Simulation summary

## hydroxylated α-cristobalite SiO2(101) surface with a single-silanol density of 4.9 OH/nm², etch step (*O)3SiF + HF(g) + H2O(g) → (*O)2SiF2 + *OH + H2O(g) (HF breaking the Si-O back bond, with H2O as the proton's relay; biaxially strained by +4%), periodic surface cell, 1.76 nm² in area
transition-state theory on ωB97M-V//r2SCAN+rVV10 results
remark: r2SCAN+rVV10 missed its lab check on barriers
log10 of the surface reaction rate constant in s⁻¹ at 25 °C, from the adsorbed state: -5.3
log10 of the surface reaction rate constant in s⁻¹ at 250 °C, from the adsorbed state: 1.9
log10 of the surface reaction rate constant in s⁻¹ at 600 °C, from the adsorbed state: 5.7

## beta-silicon carbide, B-H pair (B_C–H_i), 3C polytype, charge +1, spin 1/2, about C2v symmetry, nucleus: B with 1 H at 1.18 Å and 4 Si at 2.01 to 2.03 Å, part of the defect and with the most spin
r2SCAN on HSE06 geometries results
remark: probably depends on the cell's size; in a test radical the isotropic part was over 25% off the all-electron value
a_iso(¹¹B): 21.1 MHz
dipolar hyperfine coupling T of ¹¹B (A∥ = a_iso + 2T): 14.8 MHz

## amorphous indium zinc oxide with an atomic In:Zn ratio of 5:1, O atom (bonded to 5 In; to 4 In without the defect; 3.92 Å from the defect) at interstitial H (charge -1; as a hydroxyl; nearest metals In at 2.6 Å, In at 2.6 Å, In at 2.7 Å, Zn at 2.9 Å and In at 2.9 Å)
r2SCAN results
remark: such values missed their lab check; a learned potential made the glass; it may ionize in a larger cell; metals trap two of the electrons, and in HSE06 such forms are almost never as stable as charge +1; includes a lasting rearrangement of the glass
NQCC C_Q for ¹⁷O: 2.34 MHz
η (EFG): 0.73

## a Si vacancy near the interface of SiO2 on Si(111), 4.9 Å into the Si from interface 1, at a site bonded to 4 Si
HSE06 results
remark: one site in one model; this method missed its lab check
A_iso(29Si) of the atom with the highest spin population, q = -1: -333.7 MHz

## (110)-oriented BaTiO3/CaTiO3 perovskite superlattice, 1 and 1 cation planes in turn, stress-free, space group Amm2, pseudocubic axes a ≤ b
PBEsol results
remark: not checked against measurements; functionals give different forms of the perovskite cell; the cell is polar, so this may be a frozen ferroelectric's response
ionic contribution to the polarization based on formal charges: 56.2 μC cm⁻²

## α-Al2O3 [R-3c], La on Al's site next to interstitial Cu, in its lowest form at each charge
r2SCAN results
remark: not checked against measurements
relaxation volume in charge state +1 with the Fermi level at the valence band maximum: 29.0 Å^3
defect relaxation volume in charge state +1 at EF = E_CBM: 37.0 Å^3
rate of change of the formation energy with equibiaxial tensile strain in (001), charge +1, Fermi level at the top of the valence band: -725 meV/%
formation energy change per unit tensile strain under [100] uniaxial stress, q = +1, EF at the valence band maximum: -256 meV/%

## gallium nitride, Ca-Mn pair (Ca_Ga–Mn_Ga), charge -1, spin 2, about Cs symmetry, nucleus: Ga with 4 N at 1.94 to 1.95 Å, 3.12 Å from the atom with the most spin, mean of 2 alike
r2SCAN on HSE06 geometries results
remark: the sign means little, as η is near 1
e²qQ/h for ⁶⁹Ga: 2.27 MHz

## a single Ir adatom at an A step (with a square microfacet) of Au(111)
transition-state theory on PBEsol with r2SCAN+rVV10's prefactor results
remark: the same calculation in r2SCAN+rVV10 missed its lab check on barriers; the adatom is metastable, as it's lower once it enters or rearranges the surface; the prefactor is assumed, and may be tenfold off; only a scale, as the barrier is under 3 kT
rate constant k(25 °C) per path for descent of the step by the exchange mechanism: 2.9e+12 s⁻¹
rate constant k(100 °C) per path for descent of the step by the exchange mechanism: 2.9e+12 s⁻¹
rate constant k(250 °C) per path for descent of the step by the exchange mechanism: 3e+12 s⁻¹
rate constant k(400 °C) per path for descent of the step by the exchange mechanism: 3e+12 s⁻¹

## polar orthorhombic (Pca21) ZrO2 with N on 1.56% of the anion sites and Cl on 1.56% of the anion sites, stress-free, Zr32O62NCl cell
HSE06 results
remark: not checked against measurements
computed band-gap energy (counting any defect levels): 5.2 eV

## the reaction Zr(CH3O)(MeCp)(CH3)* → Zr(CH3O)(CH3)* + (MeCp)* on Si-terminated ZrSi2(021) (axes c < a < b)
rev-vdW-DF2 results
transition-state Zr–C bond length for the bond being broken: 2.64 Å
imaginary frequency of the transition state (magnitude, rigid slab): 92 cm-1
Bader charge on the adsorbate in the transition state (net): 0.46 e
zero-point energy correction to the forward activation energy: -0.13 eV

## amorphous InGaZnO4 with a surface OH concentration of 6.9 × 10¹⁴ cm⁻², etch step *Zn + *OH + HF(g) → *Zn-F + H2O(g) (HF turning OH into H2O, with its F going to Zn), periodic surface cell, 1.16 nm² in area
HSE06-D3(BJ)//r2SCAN+rVV10 results
remark: not checked against measurements; a better way to the gas may need less; one patch of a glass that a learned potential made; the saddle covers only part of the step; the surface is metastable, as it has a lower form
maximum energy climb along the path through desorption, from any state to a later one: 1.44 eV

## gaseous FeI2(CO)4, name: tetracarbonyldiiodoiron
binary-encounter-Bethe (BEB) theory on Hartree-Fock orbitals with an ωB97M-V threshold results
remark: not checked against measurements
total cross section for ionization by electron impact at 10 eV: 0.303 Å²
total cross section for ionization by electron impact at 12 eV: 2.32 Å²